Simulation summary

At the transition-state theory on HSE06-D3(BJ)//r²SCAN+rVV10 level, the reaction O-H* + Ru(tmm)(CO)3 → O-Ru(CO)3(tmm·H)* (Ru(tmm)(CO)3 = tricarbonyl(trimethylenemethane)ruthenium) at a full inhibitor layer of benzoic acid (bound by PhCOOH + OH* → C7H5O2* + H2O; 3.4 per nm²) on amorphous SiO2 surface bearing 4.1 OH groups per nm² (1.45 nm² periodic slab, gas held at 10 Pa) (remark: not checked against measurements; from a constrained structure, not a true saddle; one patch of a glass that a learned potential made; other bonds change too; the slab has a lower form; with estimated vibrations) shows a log10 of the first-order rate constant for reaction of the adsorbed species, in s⁻¹, at 250 °C of -20.4.